Simulation summary

VOBr (space group Pmmn) by r²SCAN+U+rVV10 and HSE06 → ε_inf 4.32, ε_ionic 4.03, index of refraction (n) 2.08, birefringence δ 0.246, reflectivity below the band gap 0.123, high-frequency polarizability α∞ 6.78 Å³ per formula unit
Tb2MgGe2 (space group P4/mbm, #127) by hybrid DFT (HSE06) → electrical conductivity per relaxation time σ/τ of the undoped material at 300 K 160 ×10¹⁸ per Ω m s, electrical conductivity per relaxation time σ/τ of the undoped material at 600 K 160 ×10¹⁸ per Ω m s, electrical conductivity per relaxation time σ/τ of the undoped material at 900 K 160 ×10¹⁸ per Ω m s
double perovskite Ca2CrTaO6 by r²SCAN+U and HSE06 → maximum polar LO phonon wavenumber 783 cm⁻¹
LaV3O9 (space group C2221), electrons by r²SCAN with spin–orbit coupling (remark: The electrons are so heavy that they may hop rather than move in bands, which the calculation assumes) → Seebeck coefficient α for a doping density of 1e+18/cm³ at 300 K -666 μV/K, Seebeck coefficient α for a doping density of 1e+19/cm³ at 300 K -468 μV/K, Seebeck coefficient α for a doping density of 1e+20/cm³ at 300 K -273 μV/K, Seebeck coefficient α for a doping density of 1e+21/cm³ at 300 K -98 μV/K
Rb2CoO3 (space group Cmce, #64), T = 300 K by r²SCAN+U → lattice thermal conductivity 1.6 W/mK, monoisotopic lattice thermal conductivity 1.6 W/mK, polycrystalline lattice thermal conductivity (100 nm grain size) 1.2 W/mK, lattice thermal diffusivity 0.87 mm²/s, isochoric volumetric heat capacity 1.85 MJ/(m³ K), mode-heat-capacity-weighted average anharmonic linewidth as a percentage of frequency 4.4
Mg6CrS8 (space group Fm-3m) by DFT (r2SCAN) (remark: without LO-TO splitting) → ω_max(Γ) 320 cm⁻¹
LaWN3 (space group R3c, #161), T = 300 K by DFT (r2SCAN) → median free path of the heat carriers 16 nm, v_median of heat-carrying phonons 3.1 km/s, median τph (heat carriers) 6.8 ps
CoPtIrO6 (space group P-31c), at 600 K by r²SCAN+U → a-axis phonon thermal conductivity κph 5.9 W/mK, κL,b 5.9 W/mK, κ_lat (c axis) 3.0 W/mK